GeSiO4 (space group Cmmm) | PET-MAD-S 1.6 (machine-learned potential) | bulk modulus: 267 GPa
InF (space group Pm-3m) | vdW-DF-cx | volume: 17.7 Å³ per atom
Ag3Co (space group R-3m) | EAM (force field) | volume: 15.7 Å³ per atom
F12Li3Mn2Na (space group P-3) | PBE+U | net moment: 0.33 μB per atom